First-principles data

We ran r2SCAN with HSE06 band edges on YAu on ZnSe(001) (remark: this method failed its lab check) and found that its barrier height Φ_Bn is -0.21 eV and its barrier height Φ_Bp is 2.50 eV.
When Mo3Ga on diamond(001) is calculated with r2SCAN with HSE06 band edges (remark: this method failed its lab check), the barrier height Φ_Bn is 3.40 eV and the barrier height Φ_Bp is 1.89 eV.
When TaPd₃/diamond (001) is calculated with r2SCAN with HSE06 band edges (remark: this method failed its lab check), the barrier height Φ_Bn is 4.01 eV and the barrier height Φ_Bp is 1.29 eV.
When ScNiGa₂/AlGaN₂ (0001̄) is calculated with r2SCAN with HSE06 band edges (remark: this method failed its lab check), the barrier height Φ_Bn is 2.07 eV and the barrier height Φ_Bp is 2.11 eV.
We ran r2SCAN with HSE06 band edges on niobium carbide/H-terminated diamond (110) (remark: this method failed its lab check) and found that its barrier height Φ_Bn is 4.88 eV and its barrier height Φ_Bp is 0.41 eV.
When ThRh₃ (100) on a tetragonal zirconia (001) substrate is calculated with r2SCAN+rVV10 with HSE06 band edges (remark: this method failed a lab check: a barrier's change between two metals on one substrate), the barrier height Φ_Bn is 1.63 eV and the barrier height Φ_Bp is 4.06 eV.
When I4/mmm Gd2BiO2(001) on I-42m Cu2HgSiTe4(001) is calculated with r2SCAN+rVV10 with HSE06 band edges (remark: this method failed a lab check: a barrier's change between two metals on one substrate; 4f levels left out), the barrier height Φ_Bn is 0.46 eV and the barrier height Φ_Bp is 0.23 eV.
We ran r2SCAN+rVV10 with HSE06 band edges on dysprosium dihydride (111) on a cubic hafnium oxide (111) substrate (remark: this method failed a lab check: a barrier's change between two metals on one substrate; 4f levels left out) and found that its barrier height Φ_Bn is 1.16 eV and its barrier height Φ_Bp is 4.27 eV.